compound & space group & theory & remark & result \\
\hline
orthorhombic CsRbAu2SSe & Amm2 & PET-MAD-S 1.6+D3(BJ) (machine-learned potential) & - & Voigt–Reuss–Hill shear modulus 5.87 GPa; polycrystalline Young's modulus (Hill) 15.75 GPa; Hill-averaged Poisson ratio 0.342; polycrystalline longitudinal elastic wave velocity v_l 2.082 km/s; polycrystalline shear wave velocity 1.019 km/s; θ_D^el 103.8 K \\
tetragonal Mg4Pt3In & P4/mmm & PET-OMat-S (machine-learned potential) & - & Voigt–Reuss–Hill shear modulus 41.09 GPa; polycrystalline Young's modulus (Hill) 107.9 GPa; elastic tensor component C11 144.3 GPa; elastic tensor component C12 69.25 GPa; elastic tensor component C13 81.11 GPa; elastic tensor component C33 114.4 GPa \\
trigonal CoBi2O6 & P-31m & DFT-PBEsol & doubtful & Voigt–Reuss–Hill shear modulus 58.26 GPa; polycrystalline Young's modulus (Hill) 152.0 GPa; elastic tensor component C11 227.2 GPa; elastic tensor component C12 125.0 GPa; elastic tensor component C13 90.53 GPa; elastic tensor component C33 147.3 GPa \\
orthorhombic Mn2Fe2Pd3 & Imm2 & MACE-MPA-0 (machine-learned potential) & - & Voigt–Reuss–Hill shear modulus 43.71 GPa; polycrystalline Young's modulus (Hill) 116.0 GPa; Hill-averaged Poisson ratio 0.327; polycrystalline longitudinal elastic wave velocity v_l 4.273 km/s; polycrystalline shear wave velocity 2.165 km/s; θ_D^el 301.6 K \\
rhombohedral La2Co2Ga & R-3m & MACE-MPA-0 (machine-learned potential) & - & Voigt–Reuss–Hill shear modulus 22.88 GPa; polycrystalline Young's modulus (Hill) 60.13 GPa; elastic tensor component C11 95.03 GPa; elastic tensor component C12 26.64 GPa; elastic tensor component C13 38.83 GPa; elastic tensor component C33 86.10 GPa \\
tetragonal HgTaNi2 & P4/mmm & SevenNet-l3i5 (machine-learned potential) & - & Voigt–Reuss–Hill shear modulus 30.14 GPa; polycrystalline Young's modulus (Hill) 84.05 GPa; elastic tensor component C11 171.7 GPa; elastic tensor component C12 145.7 GPa; elastic tensor component C13 103.3 GPa; elastic tensor component C33 157.9 GPa \\
ZrRh6Ga & P4/mmm & PET-OMat-S (machine-learned potential) & - & Voigt–Reuss–Hill shear modulus 80.37 GPa; polycrystalline Young's modulus (Hill) 212.8 GPa; elastic tensor component C11 329.7 GPa; elastic tensor component C12 99.74 GPa; elastic tensor component C13 173.2 GPa; elastic tensor component C33 259.1 GPa \\
Rb4HgP2 & R-3m & PET-OMAD-S (machine-learned potential) & - & Voigt–Reuss–Hill shear modulus 6.73 GPa; polycrystalline Young's modulus (Hill) 17.65 GPa; elastic tensor component C11 26.16 GPa; elastic tensor component C12 10.49 GPa; elastic tensor component C13 7.90 GPa; elastic tensor component C33 36.69 GPa \\